DFT results

With DFT (r2SCAN), we obtain for Al8Ge [I4/mmm] a calculated energy band gap of 0.00 eV.
Calculations on Ag5CuB10O18 [P2_1] with hybrid DFT (HSE06) yield a calculated energy band gap of 3.11 eV.
Calculations on Hf31RuO64 [P1] with hybrid DFT (HSE06) yield a calculated energy band gap of 2.42 eV.
Calculations on NaMgMoO4(OH) [Pnma] with hybrid DFT (HSE06) yield a calculated energy band gap of 5.48 eV.